Calculated properties

According to PBE+D3(BJ), a two-dimensional structure of ordered W0.5Mo0.5SSe in Pm (2L) has a harmonic average of the effective mass of holes over crystal directions of 1.177 m₀.

According to PBE+D3(BJ), Sb2Te3 in Pnma (remark: doubtful: the gap is so narrow that the bands may be inverted) has a harmonic average of the effective mass of holes over crystal directions of 1.261 m₀. Experiment gives Sb2Te3 (trigonal, R-3m) a hole mass of 0.34 m_e (density-of-states).

According to DFT (PBE), a sheet of 3R-WS2 in R3m (3 layers) has a harmonic average of the effective mass of holes over crystal directions of 0.777 m₀.

According to GLLB-SC, a sheet of MoO3-II in P21/m (2 layers) has a harmonic average of the effective mass of holes over crystal directions of 1.354 m₀.

According to DFT (PBEsol), ZrSiGeO6 in P2 (remark: doubtful) has a harmonic average of the effective mass of holes over crystal directions of 2.598 m₀.

At the DFT (PBEsol) level, ordered Hf0.5Zr2.5SiO8 in I-4m2 (remark: doubtful) shows a harmonic average of the effective mass of holes over crystal directions of 2.784 m₀.

At the r²SCAN+D3(BJ) level, a two-dimensional structure of ordered W0.5Mo0.5S2 in Cm (1-layer) (remark: doubtful) shows a harmonic average of the effective mass of holes over crystal directions of 2.627 m₀.

According to DFT-LDA, Co2SbAsSe2 in P2_1 has a harmonic average of the effective mass of holes over crystal directions of 0.449 m₀.

At the PBE+U level, CrMoO6 in Pm (remark: doubtful) shows a harmonic average of the effective mass of holes over crystal directions of 2.226 m₀.

At the DFT (PBEsol) level, ordered HfSn0.5Si0.5O4 in I-4m2 shows a harmonic average of the effective mass of holes over crystal directions of 3.504 m₀.

According to r²SCAN+rVV10, ordered Cd0.25Mg0.25Zn0.5S0.75Se0.25 in Cm has a harmonic average of the effective mass of holes over crystal directions of 0.474 m₀ and a formation energy referenced to the R3m phases of CdZn3S3Se and CdMg3S3Se of 6.154 meV/atom.

At the DFT (PBE) level, La3YAl4O12 in Im-3m (remark: doubtful) shows a harmonic average of the effective mass of holes over crystal directions of 0.873 m₀.

According to DFT-LDA, ordered Al0.5Ga0.5P0.25Sb0.75 in Amm2 (remark: doubtful: the gap is so narrow that the bands may be inverted) has a harmonic average of the effective mass of holes over crystal directions of 0.114 m₀.

According to DFT (PBE), Al2HfO5 in Cmcm has a harmonic average of the effective mass of holes over crystal directions of 1.092 m₀.

According to DFT-LDA, a two-dimensional structure of MoSeTe in P-3m1 (2L) (remark: doubtful) has a harmonic average of the effective mass of holes over crystal directions of 0.735 m₀.

According to DFT (PBE), Na6CuAgO4 in R-3 (remark: doubtful) has a harmonic average of the effective mass of holes over crystal directions of 4.951 m₀.

According to DFT-LDA, WSSe in R3m has a harmonic average of the effective mass of holes over crystal directions of 0.709 m₀.

According to DFT (r2SCAN), Ge2Bi2Te5 in Cm has a harmonic average of the effective mass of holes over crystal directions of 0.153 m₀.

According to rev-vdW-DF2, a two-dimensional structure of GeBiSbTe4 in R3m (1-layer) has a harmonic average of the effective mass of holes over crystal directions of 0.398 m₀.

At the RPBE level, ordered Ge2Sn0.5Si0.5N4 in I-4 (remark: doubtful) shows a harmonic average of the effective mass of holes over crystal directions of 1.536 m₀.

At the PBE+D3(BJ) level, ordered In0.5Ga0.5Se in R3m shows a harmonic average of the effective mass of holes over crystal directions of 0.117 m₀.

At the PBEsol+D3 level, ordered BaSe0.75S0.25 in Pm-3m shows a harmonic average of the effective mass of holes over crystal directions of 0.436 m₀, a G_Hill of 23.79 GPa, an E_VRH of 60.15 GPa, a formation energy referenced to the Fm-3m phases of BaS and BaSe of 8.964 meV/atom, a Voigt-Reuss-Hill Poisson ratio ν_VRH of 0.264 and a polycrystalline longitudinal elastic wave velocity v_l of 3.846 km/s.

According to DFT-LDA, calcium zirconium oxide in P3m1 (remark: doubtful) has a harmonic average of the effective mass of holes over crystal directions of 2.696 m₀.

At the PW91 level, Sc2TiSiO7 in Cm (remark: doubtful) shows a harmonic average of the effective mass of holes over crystal directions of 4.707 m₀.